First-principles data

AlScTeO6 [P321, #150] / DFT-HSE06 / HSE06 BTE lattice thermal conductivity κL in the best-conducting direction at room temperature 10.79 W/mK